Computed values

| Compound | Symmetry | System | Functional | Remark | Result |
|---|---|---|---|---|---|
| Bi2Te2O7 | C2/m, no. 12 | uniaxially strained by +2% along [100] | r²SCAN | - | maximum first-shell Te–neighbour separation r_max 2.233 Å; strain averaged over the two transverse directions -0.878 % |
| Zn5Tl2S8 | I-4m2, no. 119 | - | PET-OMat-S (machine-learned potential) | - | polycrystalline shear modulus in the Voigt-Reuss-Hill approximation 23.99 GPa; VRH Young's modulus 61.70 GPa; C11 86.85 GPa; C12 18.62 GPa; C13 38.05 GPa; C33 69.00 GPa |
| Ti8Mo2CoNi | I4/mmm, no. 139 | - | HSE06 | doubtful: it includes the strain energy of another functional's geometry | E_f -0.02 eV atom⁻¹ |
| Ga3AlN4 | Amm2, no. 38 | uniaxially strained by +1.5% along [001] | r²SCAN | - | maximum first-shell Al–neighbour separation r_max 1.908 Å; strain averaged over the two transverse directions -0.517 % |
| Zr2BiSb | R3m, no. 160 | uniaxially strained by -2.25% along [0001] | r²SCAN | - | strain averaged over the two transverse directions 0.981 % |
| Sb4GaPAs4 | R3m | on the lattice of In4GaPAs4 | r²SCAN | - | DOS within ~0.2 eV of EF 0.451 states/eV per atom |
| NbIrCo | P63/mmc | - | MS-PBEl | - | DOS within ~0.2 eV of EF 0.735 states/eV per atom |
| AgInSiSe4 | I-4, no. 82 | - | HSE06 | - | calculated VBM–CBM gap 2.25 eV |
| LiZrIrNi | F-43m, no. 216 | - | HSE06 | - | E_f -0.48 eV atom⁻¹ |
| PdO2 | P-3m1, no. 164 | - | HSE06+D3 | - | mean atomic volume 11.5 Å³ per atom |
| RbCaH2F | P4/mmm | +1.6% uniaxial strain along [100] | PET-MAD-S 1.6+D3(BJ) (machine-learned potential) | - | mean atomic volume 18.0 Å³ per atom |
| NiO | R-3m, no. 166 | uniaxially strained by -2.25% along [11-20] | MS0 | - | total magnetic moment per atom 0.00 μB/atom |